[HISS] Ir4YBiO12 (space group #12) (remark: doubtful: this method may have relaxed the cell to another structure than the given one): ΔH_mix relative to Ir2BiO6 (P-31m) and Ir2YO6 (P-31m) = -2.784 meV per atom